1. BeZnTe2 in Pmc21: r2SCAN+D4 (remark: doubtful: it includes the strain energy of another functional's geometry) total energy with respect to the P-4m2 structure -0.21 meV/atom
2. BaPbLu4O8 in Amm2: PBEsol B0 128 GPa